DFT results

When ordered Al₀.₅Ga₀.₅As [Cm] is calculated with SCAN (remark: doubtful: it includes the strain energy of another functional's geometry), the total energy with respect to the Cm configuration with 44% unlike-atom pairs is 0.063 meV/atom.
When 6H-SiC [P63mc] (-1% biaxial strain in the (10-10) plane) is calculated with Tersoff (force field), the strain energy is 3.562 meV/atom and the average in-plane normal stress (+ tensile, − compressive) is -5.602 GPa.